Computed values

complex of one oxygen vacancy and 2 hydrogen atoms near the a-Al<sub>2</sub>O<sub>3</sub>/a-InGaZnO<sub>4</sub> interface, in the amorphous Al<sub>2</sub>O<sub>3</sub>, 0.6 Å away from interface 1 by HSE06 hybrid DFT (remark: one site in one model; a lower structure may be missing; the passivant doesn't stay bonded at the defect; not checked against measurements) => interstitial-H binding energy (positive if bound) relative to 2 separate H_i 5.2 Å into amorphous Al<sub>2</sub>O<sub>3</sub>, Fermi energy at the a-InGaZnO<sub>4</sub> VBM -0.44 eV, binding energy (positive if bound) relative to 2 separate atoms of interstitial H 5.2 Å into the amorphous Al<sub>2</sub>O<sub>3</sub>, Fermi level at mid-gap of amorphous InGaZnO<sub>4</sub> -0.44 eV, E<sub>b</sub> (positive = bound) vs. 2 isolated interstitial H atoms 5.2 Å into a-Al<sub>2</sub>O<sub>3</sub>, E<sub>F</sub> at the CBM of a-InGaZnO<sub>4</sub> -0.44 eV